When MoMnCo₆ [Pmm2, orthorhombic] is calculated with r2SCAN meta-GGA, the average volume per atom is 11.6 Å3/atom. We ran r2SCAN meta-GGA on Nb2Co4P3 [P-62m] and found that its average volume per atom is 12.1 Å3/atom. We ran r2SCAN+rVV10 on Y5CTe4 [I4] and found that its average volume per atom is 26.6 Å3/atom. When Mg₂ZnSn₂ [Ibam, orthorhombic] is calculated with r2SCAN meta-GGA, the average volume per atom is 22.9 Å3/atom.